Calculated properties

RuCo3GeSi3 (R3), -1.5% biaxial strain in the (0001) plane by PET-OMat-S (machine-learned potential) → energy relative to the unstrained cell 5.951 meV/atom, mean in-plane stress, positive in tension -5.444 GPa
As2Te3 (C2/m), +0.8% uniaxial strain along [100] by PBE+D3(BJ) → energy relative to the unstrained cell 0.262 meV/atom, uniaxial stress, positive in tension 0.376 GPa
rubidium potassium rhenium arsenide (RbKRe4As4) (C2/m), (010) biaxial strain, ε_∥ = +1.5%, ε_⊥ = 0 by SevenNet-0 (machine-learned potential) (remark: doubtful: it relaxed to a cell whose proportions differ from the given one's by over 8%) → energy relative to the unstrained cell 2.511 meV/atom, mean in-plane stress, positive in tension 1.128 GPa
Zr2Ta3C5 (R-3m), -2.4% biaxial strain in the (0001) plane by MACE-MPA-0 (machine-learned potential) → energy relative to the unstrained cell 27.92 meV/atom, mean in-plane stress, positive in tension -16.07 GPa